Simulation summary

[r²SCAN+rVV10 with HSE06 band edges] monolayer TiS3 on Rh(100) (remark: the sheet didn't stay whole; this method failed a lab check: a barrier's change between two contacts, against spectra): electron Schottky barrier = 0.223 eV, hole Schottky barrier = 0.893 eV
[r2SCAN] Sc in place of Ni at the interface of NiGe(101) on Ge(111), 1.79×10¹⁴ per cm² (remark: another sort of site lies lower; a nearly equal site gives another shift; a lone dopant may differ; an idealized interface; this method failed its lab check): bulk-to-interface segregation energy ΔE_seg (NiGe bulk reference) = -1.11 eV
[HSE06+SOC] In0.25Ga0.75As0.3125P0.6875/InxAl1−xP (x = 0.25), (001) orientation, at the in-plane lattice constant of GaAs: conduction band offset (In0.25Al0.75P relative to In0.25Ga0.75As0.3125P0.6875) = -0.203 eV, valence band offset (In0.25Ga0.75As0.3125P0.6875 relative to In0.25Al0.75P) = 0.544 eV, theoretical Eg(In0.25Ga0.75As0.3125P0.6875) = 1.708 eV, theoretical Eg(In0.25Al0.75P) = 2.049 eV
[r²SCAN+rVV10] CoSn2(110)/bcc W(110) junction: ideal work of separation (W_sep) = 3.39 J m⁻², d_min (film–substrate) = 2.44 Å, contact potential difference (CPD) = -0.57 eV
[r2SCAN] largely disordered NiZr on amorphous HfO2 with 4.5 O/nm² between them (remark: a learned potential made the glass): work function of the metal surface exposed by separating the interface = 3.953 eV
[r²SCAN+rVV10] R-3m RbPrSe2(10-11) on P42/ncm AuBr(001): ideal work of separation (W_sep) = 0.20 J m⁻², d_min (film–substrate) = 3.30 Å, interface dipole Δ = -0.46 eV
[r²SCAN+rVV10] SrO2(001)/Ba4Sb2O(001) junction: ideal work of separation (W_sep) = 0.78 J m⁻², d_min (film–substrate) = 2.07 Å, interface dipole Δ = -0.26 eV
[HSE06 with r²SCAN's spin-orbit shift] monolayer PdS2 stacked on monolayer CdI2: theoretical Eg(CdI2) = 3.116 eV, theoretical Eg(PdS2) = 2.214 eV
[HSE06+SOC] Si1−xGex (x = 0.375)/Si1−xGex (x = 0.65625), (001) orientation, at the in-plane lattice constant of Ge: conduction band offset (Si0.34375Ge0.65625 relative to Si0.625Ge0.375) = 0.278 eV, valence band offset (Si0.625Ge0.375 relative to Si0.34375Ge0.65625) = -0.143 eV, theoretical Eg(Si0.625Ge0.375) = 0.602 eV, theoretical Eg(Si0.34375Ge0.65625) = 0.737 eV
[r²SCAN+rVV10] Ag(111) on MgTiO3(0001) (ilmenite structure): metal–substrate distance = 2.43 Å
[r²SCAN+rVV10 with HSE06 band edges] Im-3m Mo(110) on Cmcm InPO4(011) (remark: this method failed a lab check: a barrier's change between two metals on one substrate): electron Schottky barrier = 1.32 eV, hole Schottky barrier = 3.21 eV
[r²SCAN+rVV10] Nb3Pt(111)/hexagonal BN(0001) junction (remark: this method failed a lab check: work of separation): ideal work of separation (W_sep) = 0.69 J m⁻²